DFT results

cubic GaAs (space group F-43m, no. 216), Ga substituting for As at the As core of a 30° Shockley partial, Burgers vector 1/6⟨112⟩, line along ⟨110⟩, glide plane (111), core structure: glide set, with its core atoms paired along the line, one defect per 16.0 Å of line; r2SCAN (remark: not checked against measurements; includes the potential of a charged line, which depends on the cell); (0/-1) transition level above the bulk valence band maximum for the defect at the dislocation core: 0.25 eV; (-1/-2) transition level above the bulk valence band maximum for the defect at the dislocation core: 0.52 eV
Si (space group Fd-3m), Mg on Si's site at the 90° Shockley partial, Burgers vector 1/6⟨112⟩, line along ⟨110⟩, glide plane (111), core structure: glide set, with the double-period reconstruction, one defect per 15.4 Å of line; HSE06 on r²SCAN geometries (remark: not checked against measurements); (0/-1) transition level above the bulk valence band maximum for the defect in bulk material: 0.45 eV; (-1/-2) transition level above the bulk valence band maximum for the defect in bulk material: 0.81 eV
SiC (space group P63mc), Ni on Si's site at the Si core of the basal 30° Shockley partial, 4H polytype, Burgers vector 1/3⟨1-100⟩, line along ⟨11-20⟩, glide plane (0001), core structure: glide set, with its core atoms paired along the line, one defect per 12.3 Å of line; r2SCAN (remark: not checked against measurements); (0/-1) transition level above the bulk valence band maximum for the defect at the dislocation core: 1.42 eV; (+1/0) transition level above the bulk valence band maximum for the defect in bulk material: 0.33 eV; (0/-1) transition level above the bulk valence band maximum for the defect in bulk material: 0.77 eV; (-1/-2) transition level above the bulk valence band maximum for the defect in bulk material: 2.13 eV
GaN (space group P63mc), Si on Ga's site at the threading edge (a-type) dislocation, Burgers vector 1/3⟨11-20⟩, line along [0001], glide plane (1-100), core structure: 8 ring, one defect per 10.4 Å of line; r2SCAN (remark: not checked against measurements); (+1/0) transition level above the bulk valence band maximum for the defect at the dislocation core: 1.61 eV; (0/-1) transition level above the bulk valence band maximum for the defect at the dislocation core: 1.75 eV